{"formula": "Ti4Ta4SiGe3", "sg": "Amm2", "xc": "MACE-MPA-0 (machine-learned potential)", "heat of formation [eV/atom]": -0.5}
{"formula": "Ba₃In₂O₅Se", "sg": "P4/mmm", "xc": "WC", "remark": "doubtful: it includes the strain energy of another functional's geometry", "heat of formation [eV/atom]": -2.1}
{"formula": "Ca2La4Sn2CN", "sg": "I4/mmm", "xc": "SCAN+rVV10", "heat of formation [eV/atom]": -0.9}
{"formula": "Li₂PbGeTe₄", "sg": "I-42m", "xc": "rev-vdW-DF2", "heat of formation [eV/atom]": -0.5}